Calculated properties

r2SCAN predicts that Ga on P's site at the B core of the 30° Shockley partial in BP (F-43m) (Burgers vector 1/6⟨112⟩, line along ⟨110⟩, glide plane (111), core structure: glide set, with its core atoms paired along the line, one defect per 12.8 Å of line) (remark: this method missed its lab check in Si) has an Eb to the dislocation (Eb > 0 attractive), EF − E_VBM = 0.15 eV of 1.19 eV and an Eb to the dislocation (Eb > 0 attractive), EF − E_VBM = 1.15 eV of 0.41 eV. HSE06 on r2SCAN geometries gives Cd_In substitutional defect at a 90° Shockley partial with In core in InP (F-43m) (Burgers vector 1/6⟨112⟩, line along ⟨110⟩, glide plane (111), core structure: glide set, with the double-period reconstruction, one defect per 16.7 Å of line) (remark: the same calculation in r2SCAN missed its lab check in Si; includes the potential of a charged line, which depends on the cell) an Eb to the dislocation (Eb > 0 attractive), EF − E_VBM = 0.82 eV of 0.79 eV and an Eb to the dislocation (Eb > 0 attractive), EF − E_VBM = 1.35 eV of 0.01 eV. r2SCAN gives interstitial O at the Si core of the vacancy-type Frank partial dislocation in SiC (P63mc) (4H polytype, Burgers vector 1/4[0001], line along ⟨11-20⟩, fault plane (0001), lowest core structure found, one defect per 12.3 Å of line) (remark: this method missed its lab check in Si; the clean core has a lower form, which was corrected for) an Eb to the dislocation (q = 0, Eb > 0 attractive) of 5.75 eV. r2SCAN predicts that substitutional Mg on the Ga site at the Ga-core vacancy-type Frank partial in GaAs (F-43m) (Burgers vector 1/3⟨111⟩, line along ⟨110⟩, fault plane (111), lowest core structure found, one defect per 16.0 Å of line) (remark: this method missed its lab check in Si; includes the potential of a charged line, which depends on the cell) has an Eb to the dislocation (q = -1, Eb > 0 attractive) of 0.68 eV.